First-principles data

Compound	Case	Functional	Remark	C_Q (e²qQ/h) of ⁷¹Ga [MHz]
low-density amorphous structure of InGaZnO4 at 4.75 grams per cubic centimetre	Ga atom (bonded to 4 O; 3.83 Å from the defect) at interstitial H (charge +1; as a hydroxyl; nearest metals Ga at 2.4 Å, Ga at 2.6 Å, Zn at 2.7 Å, Zn at 2.9 Å and In at 3.2 Å)	HSE06 on r2SCAN geometries	such values missed their lab check; a learned potential made the glass	24.6